* monoclinic SrMnTiN3 (space group C2/m): r²SCAN volume 12.6 Å^3/atom
* tetragonal Mn2CoAl (210) (space group P42/mnm): r²SCAN workfunction 3.98 eV
* Li3NbO4 (space group P4122): G₀W₀@r2SCAN, before the exciton computed G₀W₀ quasiparticle gap (excitonic effects neglected) 6.16 eV
* cubic Sc3MoO6 (space group Ia-3), double counting: following, bands: r2scan, kelvin: 600: r2SCAN+DMFT at 600 K, paramagnetic PM-phase electronic gap within DMFT 2.3 eV, largest PM-state long-lived site magnetic moment along one axis calculated with DMFT 2.76 μ_B, largest equal-time local moment along one axis in DMFT 2.93 μ_B
* rhombohedral ZrW (space group R-3m): r²SCAN computed E_gap 0.00 eV
* LuSc3O6 (space group P21/m): r²SCAN net spin moment 0.00 μB per atom
* orthorhombic Ba2CrS4 (010) (space group Pnma): r²SCAN specific surface energy 0.37 J m⁻²
* cubic InTi2S4 (space group Fd-3m), double counting: fixed, bands: pbesol, kelvin: 600: PBEsol+DMFT at 600 K with a fixed double counting, paramagnetic DMFT bandgap Eg in the PM phase 0.0 eV, effective mass enhancement from dynamical mean-field theory 2.10, DMFT electronic specific heat coefficient per formula unit 39.5 mJ/(mol K²), largest PM-state long-lived site magnetic moment along one axis calculated with DMFT 0.88 μ_B, largest equal-time local moment along one axis in DMFT 1.67 μ_B